Within r2SCAN meta-GGA, monoclinic BaGaSr$_{3}$ (C2/m, No. 12) is found to have a nearest-neighbour Sr–Ga distance of 3.28 angstrom and a nearest-neighbour Ba–Ga distance of 3.77 angstrom. Within r2SCAN meta-GGA, trigonal Cd$_{2}$Cs$_{3}$F$_{9}$Na (P$\bar{3}$m1, No. 164) is found to have a nearest-neighbour Cd–F distance of 2.15 angstrom, a nearest-neighbour Na–F distance of 2.31 angstrom and a nearest-neighbour Cs–F distance of 3.11 angstrom.